Simulation summary

Q: What does r²SCAN+DMFT at 600 K with a fixed double counting give for NiCrO₂ (P2₁/m, monoclinic) (double counting: fixed, bands: r2scan, kelvin: 600)?
A: The relative resistivity variation (assumed scattering rate 1/τ → 0.1/τ) is 17 %, the paramagnetic-state power factor at 600 K from dynamical mean-field theory is 4.7 μW/(cm K²) and the paramagnetic DMFT electronic thermal conductivity at 600 K is 1.9 W/m-K.

Task: estimate the r²SCAN+DMFT at 600 K result for tetragonal rutile vanadium(IV) oxide (double counting: following, bands: r2scan, kelvin: 600).
Answer: relative resistivity variation (assumed scattering rate 1/τ → 0.1/τ) 43 % and paramagnetic DMFT electronic thermal conductivity at 600 K 8.5 W/m-K